First-principles data

crystal & space group & functional & magnetic moment [μB per atom] \\
\hline
trigonal Hf$_2$Zr$_4$Pb$_2$SnC$_4$ & P3m1 & DFT-r2SCAN & 0.00 \\